Simulation summary

When tetragonal LiAgIn₂S₄ (I4̄, #82) is calculated with DFT-LDA, the computed direct gap E_g,dir is 1.180 eV. When Mg6ZnO7 (R-3m) is calculated with DFT (PBE), the computed direct gap E_g,dir is 3.338 eV.